Simulation summary

* Na7VO6 [P213], ion: Na, by: vacancy, directions: 1: a search for hops corrected in HSE06 (with a learned potential, which alone relaxed some or all structures) (remark: here with no correction for the supercell's size) activation energy for sodium migration by the vacancy mechanism along the most favourable path, calculated with HSE06 0.13 eV